{"compound": "HfSiO4", "space_group": "#141", "system": "N–N defect pair (N_O–N_O), charge +1, spin 1/2, about C1 symmetry, nucleus: Hf with 7 O at 2.09 to 2.28 Å and 1 N at 2.39 Å, 3.27 Å from the atom with the most spin", "method": "DD-PBE0 on HSE06 geometries", "remark": "a lower, rearranged state exists", "spin-up minus spin-down electron count in the atom's Voronoi cell [electrons]": 0.027}
{"compound": "m-HfO2", "system": "W–Y defect pair (W_Hf–Y_Hf), charge -1, spin 1, about C1 symmetry, nucleus: Hf with 7 O at 2.00 to 2.29 Å, 3.4 Å from the atom with the most spin", "method": "DD-PBE0 on HSE06 geometries", "spin-up minus spin-down electron count in the atom's Voronoi cell [electrons]": 0.012}